CdAlBiTe (101̄4) surface (space group R3m) by r²SCAN+rVV10 -> surface formation energy 0.58 J m-2
HfTa2B6 (space group P6/mmm), (10-12) surface by r2SCAN -> surface formation energy 2.53 J m-2
LiCaSb (210) surface (space group Pnma) by r2SCAN -> surface formation energy 0.67 J m-2
zinc blende ruthenium mononitride (110) surface by r2SCAN -> surface formation energy 1.06 J m-2
P2O3F4 (space group Cmcm), (401) surface by r²SCAN+rVV10 -> surface formation energy 0.05 J m-2
UZr₃Tc₄ (111) surface (space group Pmmm) by r2SCAN -> surface formation energy 2.11 J m-2
Sr₂IrO₅ (001) surface (space group Pnma) by r²SCAN+rVV10 -> surface formation energy 0.85 J m-2
Ca₃PCl₃ (100) surface (space group Pm3̄m) by r2SCAN -> surface formation energy 0.40 J m-2
Li4PdAl3 (space group P-4m2), (112) surface by r2SCAN -> surface formation energy 1.00 J m-2
Hf3Cr2Ga6 (space group Pmmn), (012) surface by r2SCAN -> surface formation energy 1.72 J m-2
Ca₃LaCr₂Ti₂O₁₂ (112) surface (space group P1) by r2SCAN -> surface formation energy 1.32 J m-2
hexagonal Mn₃Ge (202̄1) surface (space group P6₃/mmc) by r2SCAN -> surface formation energy 1.32 J m-2
Er₃Co₂Ga₄ (112̄0) surface (space group P6̄) by r2SCAN -> surface formation energy 1.48 J m-2
YBi(BO₃)₂ (0001) surface (space group R3̄) by r2SCAN -> surface formation energy 0.70 J m-2
Ti₂MoC₂ (101) surface (space group C2/m) by r2SCAN -> surface formation energy 2.19 J m-2
Hf3Ni7 (space group P-1), (2-21) surface, no spin by r2SCAN -> surface formation energy 2.46 J m-2
CaMnSi₂O₆ (010) surface (space group C2/c) by r2SCAN -> surface formation energy 0.93 J m-2
Zn3SeS2 (space group Cc), (33-1) surface by r²SCAN+rVV10 -> surface formation energy 0.64 J m-2
LaPS (101) surface (space group Pnma) by r2SCAN -> surface formation energy 0.60 J m-2
Ho3ScO6 (space group R-3), (21-34) surface by r2SCAN -> surface formation energy 1.42 J m-2
Al₅As₃Se₃ (110) surface (space group Pmm2) by r²SCAN+rVV10 -> surface formation energy 0.97 J m-2
La₂Ni₄Zn₅ (130) surface (space group Fmmm), spin-unpolarized by r2SCAN -> surface formation energy 1.19 J m-2
Sn₄S₅ (201) surface (space group C2/m) by r2SCAN -> surface formation energy 0.12 J m-2
NaZn2GaSe4 (space group I-4), (101) surface by r²SCAN+rVV10 (remark: may be polar) -> surface formation energy 0.57 J m-2